First-principles data

AlN (No. 186), ordered alloy with C on 1 of 8 Al sites, wurtzite phase, neutral Al₇CN₈ cell with P3m1 symmetry, under uniaxial tensile stress in the [0001] direction | DFT-r2SCAN (remark: not checked against measurements; the pure host may fail in another way; run without spin, though a magnetic state lies lower at the highest stress; earlier instabilities weren't tested) | ideal tensile strength change (σ_alloy − σ_host)/σ_host: -41.5 %